* (2×2)-O/Ru(0001) with 1/4 ML of O at hcp sites, reaction HfCl4 → HfCl3* + Cl* at a full inhibitor layer of butanethiol (bound by BuSH → C4H9S* + ½ H2; 5.7 per nm²), 1.76 nm² periodic slab model: r2SCAN+rVV10 (remark: the inhibitors move aside, over an unknown barrier) reacting Hf–Cl bond distance at the saddle point 3.17 Å, reacting Hf–O bond distance at the saddle point 2.06 Å, reacting Cl–Ru bond distance at the saddle point 2.44 Å